Calculated properties

According to HSE06, Sb4Te2Se (space group R-3m) has a theoretical band-gap energy of 0.00 eV.
At the HSE06 level, GaAlGe2Te2 (space group R3m) shows a magnetic moment of 0.00 Bohr magnetons per atom.
According to r2SCAN, CsCo2NbSe6 (space group C2) has an enthalpy of formation of -0.73 eV per atom.
At the PBEsol, for the best-conducting or the mean polarisation level, Ca2MgHg (space group Fm-3m) (wavelength: 555, thickness: 10) shows a lowest plasmon energy for the most conductive or the average polarisation of 8.87 eV.
According to PBEsol, quasi-harmonic to first order, ZrNbSi (space group I4/mmm) has a PBEsol linear thermal expansion coefficient along the c axis at room temperature of 5.1 ppm/°C.
According to r2SCAN, RuSi2P2 (space group Cc) has a theoretical band-gap energy of 0.53 eV.
At the r2SCAN+rVV10 level, the sodium palladium arsenide Na2PdAs (space group Cmcm) shows an enthalpy of formation of -0.47 eV per atom.
According to r2SCAN+rVV10, Hf4NiP2Te2 (space group P-3m1) has a bandwidth of hyperbolic dispersion of 0.00 eV, a C* value in CIELAB colour space of 11, a L* of 76, a CIELAB red–green component of 0.00, a b* of 11 and a smallest eigenvalue of the plasma frequency tensor of 1.96 eV.
According to HSE06, RbBOF2 (space group Cmc21) has a theoretical band-gap energy of 7.36 eV.
According to PBEsol, Ba2PdCd intermetallic (space group Amm2) has a logarithmically averaged phonon energy ħω_log of 5.8 meV, a λ_L (clean limit) of 74 nm, a superconducting coherence length in the clean limit of 2903 nm and a twice the first moment of the Eliashberg function α²F(ω) of 22 meV².
According to G0W0 from r2SCAN, the silver zinc gallium telluride AgZnGaTe3 (space group C2221) (start: r²SCAN) has a lowest direct QP gap from one-shot GW starting from r2SCAN of 1.57 eV and an offset of the smallest direct gap above the band gap in G0W0 starting from r2SCAN of 0.00 eV.
According to r2SCAN, LiMgSCl (space group P4/nmm) has a density of 2.37 g/cm3 and an energy relative to the most stable decomposition products of 18 meV per atom.
According to r2SCAN, the cesium lithium hafnium selenide CsLiHfSe3 (space group Cmcm) has a volume per atom of 27.3 A^3/atom.
At the HSE06+D3 level, zirconium trisulfide (space group P21/m) shows a volume per atom of 19.8 A^3/atom.
According to Boltzmann equation in r2SCAN, the potassium aluminum germanide KAlGe (space group P-6m2) (temperature: 300, grain: 50) has an isotropic average of the lattice thermal conductivity tensor at room temperature (Boltzmann transport, r2SCAN meta-GGA) of 5.65 W m⁻¹ K⁻¹, a lowest directional κ_L at room temperature (r2SCAN, phonon BTE) of 1.83 W m⁻¹ K⁻¹, a ratio of largest to smallest principal lattice thermal conductivity at room temperature from the phonon Boltzmann equation at the r²SCAN level of 4.12, a mean phonon Γ/ω at room temperature (r2SCAN BTE) of 1.5 %, a ratio of coherence conductivity κ_c to total lattice thermal conductivity κ_L at room temperature (BTE with the r2SCAN functional) of 1 % and a κ_L (r2SCAN, T = 300 K, grain size 50 nm) of 3.2 W m⁻¹ K⁻¹.
According to r2SCAN, the niobium chromium germanide Nb4CrGe3 (space group I4/mcm) has a spin polarization of the current (negative for minority spin) of 0.0 %, a minimum plasma energy ħω_p over all directions of 1.88 eV, a largest principal value of the plasma frequency tensor of 2.18 eV, a resistivity–MFP product of 29.6 10⁻¹⁶ Ω m², a ρ_0λ along the optimal transport axis of 26.2 10⁻¹⁶ Ω m² and a ρλ along the worst axis of 31.6 10⁻¹⁶ Ω m².